Simulation summary

1. MoIr (Pmma): r²SCAN (remark: doubtful: two programs disagree under PBEsol) refractive index n (λ = 589 nm) 4.646, extinction coefficient κ (λ = 589 nm) 4.207, extinction coefficient κ (λ = 193 nm) 2.809